{"compound": "ordered Y3SiTe1.5Se0.5", "space_group": "C2/m, monoclinic", "method": "r²SCAN+rVV10", "C44 [GPa]": 71.5, "C55 [GPa]": 38.2, "C66 [GPa]": 33.8, "C15 [GPa]": 16.3, "C25 [GPa]": -9.7, "C35 [GPa]": -7.8}